DFT results

When Y on W's site in amorphous W39Si23N38 (mean over sites) is calculated with r²SCAN (remark: not checked against measurements; a learned potential made the glass; some hops don't start from their lowest state; some hops differ from the host atom's; only 2 sites gave a value; sites were chosen for an easy hop of the host's atom), the binding energy to a neighboring W vacancy (positive = attractive) is -0.16 eV and the vacancy-hop activation energy relative to W self-diffusion (migration barrier difference minus binding energy) is -0.58 eV.